Simulation summary

DFT (r2SCAN) run on amorphous Ga-Zn oxide (Ga:Zn = 5:1), O atom (bonded to 3 Ga; 2.67 Å from the defect) at an O vacancy holding one H (charge -1; as H on metal; the missing O was bonded to 2 Ga and 1 Zn; nearest metals Ga at 1.4 Å, Ga at 1.8 Å, Zn at 2.8 Å, Ga at 3.2 Å and Ga at 3.3 Å) (remark: not checked against measurements; a learned potential made the glass; metals trap two of the electrons; without the cell's charged background, about 0.2 eV higher per unit of positive charge; with the core hole its sign may differ) finished: O 1s XPS binding energy shift (initial-state approximation) referenced to the mean of all O sites in the defect-free film = 0.54 eV, O 1s binding energy shift without final-state effects, relative to the same atom in the absence of the defect = -0.03 eV
hybrid DFT (HSE06) run on β-Ga2O3 (C2/m), Zn on Ga's site next to Zn on Ga's site, charge -1, spin 1/2, on the Ga site with 4 O at a mean 1.84 Å and the Ga site with 4 O at a mean 1.84 Å, about Cs symmetry, nucleus: Ga with 4 O at 1.83 to 1.86 Å, 3.28 Å from the atom with the most spin, mean of 2 alike finished: ⁶⁹Ga quadrupole coupling constant = 14.8 MHz, electric field gradient asymmetry parameter = 0.73, spin density integrated over the atom's Voronoi cell = -0.002 electrons, spin-up minus spin-down s occupation in the atom's PAW sphere = -0.001 electrons, net p-electron spin within the atom's projector augmented-wave sphere = -0.001 electrons
collision-limit rate theory on PW6B95-D3(BJ)//ωB97X-D3(BJ) run on Hf(CH3O)3(HCHO) + HBr abstraction channel of the gas-phase Br + Hf(CH3O)4 reaction (remark: not checked against measurements; no saddle was found, and the real rate may be far lower) finished: log10 of an upper limit on the rate constant (cm³ molecule⁻¹ s⁻¹) at 100 °C in the high-pressure limit = -10.1, log10 of an upper limit on the rate constant (cm³ molecule⁻¹ s⁻¹) at 200 °C in the high-pressure limit = -9.6, log10 of an upper limit on the rate constant (cm³ molecule⁻¹ s⁻¹) at 300 °C in the high-pressure limit = -9.5, log10 of an upper limit on the rate constant (cm³ molecule⁻¹ s⁻¹) at 400 °C in the high-pressure limit = -9.4
HSE06 on r2SCAN geometries run on a-InGaO (In:Ga = 1:5), In atom (with a share of the trapped electrons; neighbours O at 2.14, 2.17, 2.21 and 2.22 Å; nearest metal Ga at 2.75 Å; 3.59 Å from the defect) at an O vacancy holding one H (charge -1; as H on metal; the missing O was bonded to 1 In and 2 Ga; nearest metals In at 1.9 Å, Ga at 2.0 Å, Ga at 2.8 Å, Ga at 3.5 Å and Ga at 3.6 Å) (remark: such values missed their lab check, which had only other elements; a learned potential made the glass; it may ionize in a larger cell; metals trap two of the electrons, and in HSE06 such forms are almost never as stable as charge +1) finished: QCC C_Q for In-115 = -325 MHz, quadrupolar asymmetry parameter ηQ = 0.79
TASK on r2SCAN geometries run on tin-doped diamond (Fd-3m, 3.12% of C sites substituted, 5.5×10²¹ cm⁻³), periodic array of neutral dopants, at the undoped r2SCAN lattice, no spin-orbit coupling (remark: not checked against measurements) finished: average energy of the Sn p states in the valence band relative to the VB edge = -1.58 eV, bottom of the Sn p level in the valence band (above the valence band edge) = -1.95 eV, top of the Sn-p-derived valence-band states above the valence band maximum = -1.11 eV, Sn p level filling (valence band) = 100 %, share on Sn of the Sn p level in the valence band = 28 %
r2SCAN-D4/SMD//B3LYP-D4 with 12 explicit outer waters run on the aqueous half-reaction [Ce(NO3)(H2O)8]³⁺ + e⁻ ⇌ [Ce(NO3)(H2O)7]²⁺ + H2O, ligand, in any protonation state: nitrate (remark: the method's mean absolute error on like measurements is 0.30 V; Ce's f orbital was held fixed, which can move it by several kJ/mol) finished: E° vs SHE = 1.38 V
ωB97M-V with measured sublimation enthalpies run on balanced reaction Mo(C6H6)2(g) + 12 O2(g) ⟶ Mo(s) + 6 H2(g) + 12 CO2(g) (remark: this method missed its lab check) finished: ΔH(298 K) of reaction = -51.44 eV
HISS run on Al-on-Si substitution near the SiO2/polar Al0.25Ga0.75N interfaces, 5.7 Å into the amorphous SiO2 from interface 2, the N face, (000-1), of Al0.25Ga0.75N against SiO2, at a site bonded to 4 O (remark: one site in one model; includes a wider rearrangement of the stack; involves a charge at which the stack's own anions bond to each other; not converged with the cell's size; the same calculation in HSE06 missed its lab check) finished: effective electron correlation energy, U_eff, of the defect in charge state +1 = -0.12 eV
PBEsol ΔSCF on r2SCAN+rVV10 geometries run on bare (0001) β-Si3N4, C atom (bonded to 3 H and Si; one of 3 alike) of intact adsorbed SiMe4, coverage 0.67 per nm² (remark: its lab check passed, but had no case like this; the surface is metastable, as it has a lower form; at best metastable, as a reacted form is lower) finished: C 1s core ionization energy (relative to the vacuum level of the surface with no adsorbate, calibrated using one experimental peak) = 290.21 eV
hybrid DFT (HSE06) run on HfO2 (Pca21), La on Hf's site next to Si on Hf's site, charge 0, spin 1/2, about C1 symmetry, nucleus: O with 3 Hf at 2.06 to 2.12 Å, 2.56 Å from the atom with the most spin (remark: a lower, rearranged state exists; the electron may be partly the host's own) finished: ¹⁷O HFC principal value Aii (lowest in magnitude) = -0.25 MHz, principal component of A(¹⁷O) with the second-largest magnitude = -0.44 MHz, principal component of A(¹⁷O) with the largest absolute value = -24.7 MHz, A_iso^core(¹⁷O) = 6.70 MHz
PBEsol on r2SCAN geometries run on nickel interstitial in amorphous Nb2O5, charge +2, mean over cells (remark: not checked against measurements; a learned potential made the glass) finished: Em for migration 10 Å away from the lowest-energy site = 1.27 eV
LAK on r2SCAN geometries run on GaSb (F-43m) at a substitutional S doping level of 2.7×10²⁰ cm⁻³ (Sb-site dopant fraction x = 1.56%), periodic array of neutral dopants, at the undoped r2SCAN+rVV10 lattice, no spin-orbit coupling (remark: the same calculation in HSE06 missed its lab check) finished: BM shift (undoped host, RBA, same electron density n) = 0.387 eV, optical effective mass for the same electron doping modeled by a rigid Fermi-level shift in the undoped host = 0.162 m_0, unscreened plasma energy of the undoped host in the rigid-band approximation at the same electron concentration = 1.53 eV
r2SCAN+rVV10 on rev-vdW-DF2 geometries run on bare TiN(100), ordered monolayer of the phosphonic acid C6H2F5O3P (R-PO(OH)2 → RPO3H* + ½ H2, R = pentafluorophenyl) (remark: not checked against measurements; a small difference, which magnifies errors) finished: ΔE_rxn per additional molecule for a coverage change from 2.80 to 3.20 nm⁻² (exothermic if negative) = -6.4 eV, ΔE_rxn per additional molecule for a coverage change from 3.20 to 3.74 nm⁻² (exothermic if negative) = -4.2 eV
PBEsol on HSE06 geometries run on wurtzite GaN (No. 186), rhodium on the gallium site (Rh_{Ga}), charge -1, spin 3/2, about C3v symmetry finished: net spin magnetization summed over all Ga sites = 0.19 electrons, net spin magnetization summed over all N sites = 0.95 electrons, net spin magnetization summed over all Rh sites = 1.86 electrons
r2SCAN+rVV10 with HSE06 band edges run on cristobalite-like GeSe2 (No. 122), iodine on the selenium site (I_{Se}) (remark: this method missed its lab check) finished: transition level ε(1−/1+) measured from the VBM = 1.40 eV, transition level ε(1−/1+) measured down from the CBM = 0.98 eV
LAK on r2SCAN geometries run on a-In–Ga–Zn–O with cation ratio In:Ga:Zn = 2:1:2, In atom (bonded to 5 O; 2.83 Å from the defect) at interstitial H (charge +1; as a hydroxyl; nearest metals Zn at 2.5 Å, Zn at 2.6 Å, In at 2.8 Å, In at 2.8 Å and In at 3.2 Å) (remark: such values missed their lab check, which had only other elements; a learned potential made the glass; includes a lasting rearrangement of the glass) finished: QCC C_Q for In-115 = -214 MHz
HSE06 on r2SCAN+rVV10 geometries run on 2H-MoS2:Cl (P63/mmc, [Cl] = 7.7×10²⁰ cm⁻³, 2.08% of S sites), bulk layered crystal, periodic array of neutral dopants, at the undoped r2SCAN+rVV10 lattice, site symmetry m, no spin-orbit coupling (remark: not checked against measurements; another form is close in energy, and other methods may prefer it) finished: total magnetization per dopant atom = 1 μB, local magnetic moment of Cl = 0.07 μB, spin moment on the atoms adjacent to Cl = 0.94 μB
hybrid DFT (HSE06) run on In3AlAs4 (P-43m), Cd on In's site, an ordered alloy (remark: spin-orbit coupling matters here, and is left out; may be too deep; not checked against measurements) finished: transition level ε(1−/0) measured from the VBM = 0.18 eV, transition level ε(1−/0) measured down from the CBM = 0.86 eV
ωB97M-V/SMD//B3LYP-D4 run on aqueous In(OH)2(H2O)-PH2 + OH⁻ reaction (In–P cleavage, InP cluster model), 2 further explicit waters, etchant at 1 mol/L, hydrolysis (remark: this method missed its lab check; includes the metal's uptake of water; the metal may hold too few waters) finished: G_rel of the reactant complex (RC) at 25 °C, with the infinitely separated reactants set to zero = -44.2 kJ/mol, relative free energy of transition state 1 from the separated reactants, In–P dissociation, 25 °C = 59.5 kJ/mol, Int free energy relative to the separate reactants at 25 °C (bond broken, no new non-water group on the metal) = 48.1 kJ/mol, G_rel of the 2nd TS (H transfer, 25 °C, reference: reactants at infinite separation) = 55.1 kJ/mol, product-complex free energy at 25 °C, referenced to the free reactants = -11.0 kJ/mol
PBEsol on HSE06+D3(BJ) geometries run on a-HfO2/1L-WSe2 heterostructure, interstitial H (charge +1; 1.7 Å into the amorphous HfO2 from the interface; nearest its centre are H at 0.0 Å, O at 1.0 Å and O at 2.0 Å) in a stack (remark: atoms' shifts narrowly missed their lab check; one small model of the interface; includes a wider rearrangement of the stack) finished: initial-state contribution to the defect-induced O 1s binding-energy shift of an atom 1.0 Å from the defect's center = 1.09 eV, initial-state contribution to the defect-induced O 1s binding-energy shift of an atom 2.0 Å from the defect's center = 0.31 eV, initial-state contribution to the defect-induced Hf 4f binding-energy shift of an atom 2.5 Å from the defect's center = 0.29 eV, initial-state contribution to the defect-induced Hf 4f binding-energy shift of an atom 2.6 Å from the defect's center = 0.04 eV, initial-state contribution to the defect-induced O 1s binding-energy shift of an atom 2.7 Å from the defect's center = 0.19 eV, initial-state contribution to the defect-induced Hf 4f binding-energy shift of an atom 2.7 Å from the defect's center = 0.09 eV
hybrid DFT (HSE06) run on rhombohedral LaAlO3, copper on the aluminum site (Cu_{Al}), net spin 2 μB at charge 0 and 1 μB at charge -1 (remark: from an extrapolated curve; such barriers missed their lab check, and real ones can be far lower) finished: electron capture barrier Eb (classical, CCD, initial charge state q = 0) = 1.35 eV
PW6B95-D3(BJ)//ωB97X-D3(BJ) run on the product complex of the gas-phase protolysis Ni(CH2CHCH2)2 + HBr → Ni(CH2CHCH2)Br + CH3CHCH2, singlet (remark: not checked against measurements) finished: relative enthalpy ΔH at 298 K (isolated reactants taken as zero) = -125.2 kJ/mol
HSE06 ΔSCF on r2SCAN+rVV10 geometries run on bare monoclinic ZrO2(-111), S atom (bonded to H and C, and to Zr of the surface; donating an H bond to O) of intact adsorbed BuSH, coverage 0.75 per nm² (remark: not checked against measurements; at best metastable, as a reacted form is lower) finished: core-level S 2p3/2 binding-energy shift (relative to S bonded to H and C in gaseous BuSH) = -0.68 eV
r2SCAN on r2SCAN+rVV10 geometries run on surface-hydroxylated (0001) α-Al2O3 (areal density of bridging OH = 15.3 nm⁻²), C atom (in a molecule with no bond to the surface; bonded to 3 H and C; one of 3 alike) of intact adsorbed tBuCOOH, coverage 0.73 per nm² finished: ground-state Bader charge of C = 0.00 e, Bader charge on C in the core-hole state, including the charge of the hole = -1.08 e, core-hole-induced increase in the adsorbate's Bader electron count (overestimates CT) = 0.05, difference between the highest and lowest initial-state C 1s shifts of like atoms = 0.26 eV
hybrid DFT (HSE06) run on Si-I, lithium-platinum pair (Li_{i}–Pt_{Si}), in its lowest form at each charge (remark: the spin is unsure) finished: algebraically smallest eigenvalue of Pij, the elastic dipole tensor, in the +1 charge state with EF at the valence-band edge (positive if the crystal expands) = -3.3 eV, median eigenvalue of Pij for q = +1 and EF = Ev (positive = lattice expansion) = -2.4 eV, most positive principal value of the elastic dipole tensor for charge state +1, Fermi level pinned at the VBM (positive for an expansive defect) = 12.3 eV
RPBE run on near-interface V_O in a HfO2/SiO2/Si(110) heterostructure, 0.5 Å into the amorphous SiO2 from interface 1, the upper (110) face of Si against SiO2, total charge 0, reaction: Si-Si + HF → Si-F + H-Si (remark: one path at one site in one model; not checked against measurements) finished: forward barrier height = 0.19 eV, activation energy for the reverse reaction, Ea,r = 2.31 eV, reaction energy ΔEr (EFS − EIS) = -2.12 eV
a mean-field microkinetic model on optB88-vdW//rev-vdW-DF2 (worse than guessing on published processes) run on thermal ALD of TiSi2 on Si/Ti-terminated C54-TiSi2(131) (axes a < b < c) from TiI4, then SiH3N(CH3)2, doses: 10 Pa for 2 s then 100 Pa for 10 s, with 5 s purges (remark: this model missed its lab check; saturation is unsure, as dense layers rebuild the surface; no growth of TiSi2, with solid C favoured; that may be false, as this functional puts deposition too far uphill) finished: net Si atom uptake per ALD cycle at 200 °C = 0.00 atoms/nm², net Ti atom uptake per ALD cycle at 200 °C = 0.00 atoms/nm², net Si atom uptake per ALD cycle at 300 °C = 0.00 atoms/nm², net Ti atom uptake per ALD cycle at 300 °C = 0.00 atoms/nm², net Si atom uptake per ALD cycle at 400 °C = 0.00 atoms/nm², net Ti atom uptake per ALD cycle at 400 °C = 0.00 atoms/nm²
DFT (r2SCAN) run on barium-doped Hf0.5Zr0.5O2, antipolar orthorhombic phase (Pbca), 3.12% of cation sites doped, 1.56% of oxygen sites vacant as compensation, clamped to the polar phase's (111) plane at +3% biaxial strain, in its own lowest orientation, one quasi-random Zr16Hf15BaO63 cell (remark: not checked against measurements) finished: shortest pseudocubic lattice parameter = 5.121 Å, intermediate pseudocubic lattice parameter = 5.169 Å, longest edge of the pseudocubic cell = 5.341 Å
LAK ΔSCF on r2SCAN geometries run on a-InZnO (In:Zn = 5:1), In atom (neighbours O at 2.08, 2.13, 2.15, 2.18 and 2.21 Å; H at 1.89 Å; nearest metal Zn at 3.13 Å; 1.89 Å from the defect) at an O vacancy with one H 4.1 Å away (charge +1; as H on metal; the missing O was bonded to 4 In; the metals nearest to the vacant site are In at 2.2 Å, In at 2.3 Å, In at 2.5 Å, In at 2.7 Å and Zn at 2.9 Å) (remark: not checked against measurements; a learned potential made the glass; without the cell's charged background, about 0.2 eV higher per unit of positive charge) finished: In 3d core-level shift (CLS) from the mean In binding energy in the pristine film = -0.28 eV
PBE0-D3(BJ) on r2SCAN+rVV10 geometries run on glassy La2Si2O7, reaction Si-O + HF → Si-F + H-O of one molecule with one Si-O bond, at the bond with the lowest transition state found (remark: barely checked against measurements; a learned potential made the glass; probably about 0.2 eV too low, to judge by coupled cluster on molecules; the search is unsure in glasses with a metal; the molecule may have easier ways to react; the attacked bond doesn't fully break; includes the molecule's move from another atom, where it may react more easily) finished: transition-state energy above the molecule's lowest state beside the bond = 0.04 eV
HSE06 on r2SCAN geometries run on a-InZnO (In:Zn = 1:3), O atom (bonded to 4 Zn; 3.76 Å from the defect) at an O vacancy (charge +2; the missing O was bonded to 4 Zn; nearest metals Zn at 2.2 Å, Zn at 2.4 Å, Zn at 2.5 Å, Zn at 2.8 Å and Zn at 3.5 Å) (remark: such values missed their lab check; a learned potential made the glass) finished: C_Q(¹⁷O) = 2.06 MHz
HSE06 + one-dimensional multiphonon theory run on 4H-SiC (P63mc), Si on C's site next to interstitial O, on the quasi-cubic site of C, net spin 1 μB at charge +3 and 0 μB at charge +2 (remark: one charge is never the lowest (negative U); the repulsion is overstated; such values missed their lab check badly, and real capture can be far faster) finished: direct NMP hole capture cross section, 300 K, charge state +2 = 4.9e-21 cm², direct NMP hole capture cross section, 150 K, charge state +2 = 7.3e-23 cm², direct NMP hole capture cross section, 450 K, charge state +2 = 3.8e-20 cm², direct multiphonon rate coefficient for hole capture at room temperature into the defect with initial charge q = +2 = 4.5e-14 cm³/s, Ea(σp) near 300 K, q = +2 before capture = 0.14 eV